Computed values

Crystal & Space group & Functional & Remark & Energy of mixing from LiLaO2 and LiSbO2 in the P4/nmm structure [meV/atom] \\
\hline
Li4La3SbO8 & I4mm & HSE06 & doubtful: the cell and its end members may not have kept one structure & 18.38 \\